formula, case, method, remark, quadrupole coupling eQVzz/h of ⁷⁵As [MHz]
GaAs, "Ga(As)–As(Ga) pair, charge +1, spin 1/2, about Cs symmetry, nucleus: As with 4 Ga at 2.45 to 2.46 Å, 8.0 Å from the atom with the most spin, mean of 2 alike", PBEsol on HSE06 geometries, "probably depends on the cell's size; sensitive to the k-mesh; rough, as it's sensitive to the k-mesh", -9.09